Calculated properties

crystal & space group & theory & remark & lowest ω$_{opt}$(Γ) (< 0 if imaginary) [cm-1] \\
\hline
tetragonal Mo$_{4}$TaW$_{4}$ & I4/mmm & EAM (force field) & - & 103.8 \\
Mn2Pd3 & I4/mmm & MACE-MPA-0 (machine-learned potential) & not the ground state & 100.3 \\
orthorhombic Al$_{6}$Fe$_{5}$ & Immm & GGA-PBEsol & - & 115.4 \\
tetragonal Pd$_{3}$V$_{2}$ & I4/mmm & GGA-PBEsol & - & 96.65 \\
SrTiF6 & Fm-3m & PET-MAD-S 1.6 (machine-learned potential) & - & -28.87 \\
cubic AlCoRh$_{2}$ & Fm-3m & GGA-PBEsol & - & 196.6 \\
trigonal Mg$_{3}$Pt$_{2}$Rh & P-3m1 & GGA-PBEsol & - & 62.53 \\
tetragonal InMgZr$_{2}$ & I4/mmm & PET-OMat-S (machine-learned potential) & - & 121.6 \\
tetragonal Ag$_{2}$RuV & P4/nmm & PET-OMAD-S (machine-learned potential) & - & 57.05 \\
hexagonal MoPt$_{5}$ & P-62m & GGA-PBEsol & - & 77.76 \\
orthorhombic GaSi$_{2}$Y$_{2}$ & Immm & GGA-PBEsol & - & 115.1 \\
orthorhombic CuInS$_{2}$ & Pna2$_{1}$ & PET-OMat-S (machine-learned potential) & - & 50.28 \\
monoclinic C$_{5}$OTi$_{6}$ & C2/m & MACE-MPA-0 (machine-learned potential) & - & 210.5 \\
Sr2YS3 & P-3m1 & GGA-PBEsol & - & 102.8 \\
rhombohedral ordered In$_{0.2}$Ga$_{0.8}$As$_{0.4}$Sb$_{0.6}$ & R3m & GGA-PBEsol & - & 31.86 \\
IrBiSb & P21/c & PET-OMat-S (machine-learned potential) & - & 53.94 \\
tetragonal AgNi$_{2}$Si & P4/mmm & GGA-PBEsol & - & 112.5 \\
tetragonal MgRh$_{2}$W & P4/mmm & GGA-PBEsol & - & 136.4 \\
rhombohedral BaCa$_{2}$Mg$_{2}$Sn$_{2}$ & R-3m & GGA-PBEsol & - & 66.52 \\
trigonal Pt$_{2}$RhRu$_{5}$ & P3m1 & PET-OMAD-S (machine-learned potential) & - & 39.12 \\
FeCo4 & P-3m1 & PET-OMat-S (machine-learned potential) & - & 36.21 \\
orthorhombic CoNi$_{5}$Pt$_{6}$ & Cmmm & PET-OMat-S (machine-learned potential) & - & 77.06 \\
Ca2MgO3 & P-3m1 & rigid-ion Morse (force field) & - & 158.8 \\
rhombohedral C$_{4}$MoTi$_{2}$V & R3m & MACE-MPA-0 (machine-learned potential) & - & 105.2 \\